Computed values

Within PBE, the (11-20) surface of hexagonal ordered Ta0.5Nb0.5C in P-6m2 (t_film = 9.3 Å) is found to have a mean distance to the nearest neighbour of 2.096 Å, a distance between the film's outermost nuclei of 7.934 Å and a shortest distance between two atoms of 2.031 Å.
A sheet of monoclinic ordered W0.5Mo0.5Se0.5Te1.5 in Pm (number of layers: 2) was studied in rev-vdW-DF2, where its mean distance to the nearest neighbour equals 2.639 Å, its height between the outermost atoms equals 10.69 Å and its mean spacing of the layers equals 6.977 Å.
Within PBEsol, the (110) surface of KFe2S3 in Cmcm (13.3 Å film) (remark: doubtful) is found to have a mean distance to the nearest neighbour of 2.283 Å, a distance between the film's outermost nuclei of 11.95 Å and a shortest distance between two atoms of 2.090 Å.
Within PBE, a (100) film of AgAl3 (about 10 Å thick ({111} on the underlying cubic axes), with Sn for the outermost Al) is found to have a mean distance to the nearest neighbour of 2.843 Å, a height between the outermost atoms of 10.83 Å and a distance from a replaced site to the nearest atom of the rest of the film of 2.908 Å.
Within PBEsol, the (0 1 0) surface of monoclinic ordered Mg0.25Cd0.75S0.5Se0.5 in Cm (t_film = 6.3 Å) is found to have a mean distance to the nearest neighbour of 2.481 Å, a distance between the film's outermost nuclei of 4.683 Å and a shortest distance between two atoms of 2.388 Å.
The (1 1 0) surface of zincblende gallium bismuthide in F-43m (t_film = 11.2 Å) was studied in PBEsol, where its mean distance to the nearest neighbour equals 2.727 Å, its distance between the film's outermost nuclei equals 9.475 Å and its shortest distance between two atoms equals 2.707 Å.
The (1 1 0) surface of L10 NiCu (t_film = 14.2 Å) was studied in PBE, where its mean distance to the nearest neighbour equals 2.487 Å, its distance between the film's outermost nuclei equals 12.43 Å and its shortest distance between two atoms equals 2.444 Å.
Within PBEsol, the (11-20) surface of rhombohedral ordered Sn0.2Ge0.8S0.2Te0.8 in R3m (t_film = 4.2 Å) is found to have a mean distance to the nearest neighbour of 2.667 Å, a distance between the film's outermost nuclei of 2.353 Å and a shortest distance between two atoms of 2.391 Å.